Crystal	Symmetry	Functional	Remark	Result
ordered In1.5Ga0.5O3	Cmc2_1	r2SCAN	signs depend on the cell's orientation	purely electronic Pockels coefficient r13 -0.28 pm/V; purely electronic Pockels coefficient r23 -0.24 pm/V; purely electronic Pockels coefficient r33 0.41 pm/V; purely electronic Pockels coefficient r42 -0.23 pm/V; purely electronic Pockels coefficient r51 -0.28 pm/V
Ba4In6O13	Iba2	r2SCAN	-	per cent change in a-axis length for a unit-cell volume change of 1 per cent 0.33; axial strain εb (%) at a volume strain of 1% 0.33; relative change in cell parameter c (%) for a relative volume change of 1% 0.33